Formula  Space group  System  Functional  Energy relative to the unstrained cell [meV/atom]  Mean in-plane stress, positive in tension [GPa]
GaAlN₂  Cm  ε_biax = +1% in the (100) plane  PBEsol  2.418  3.623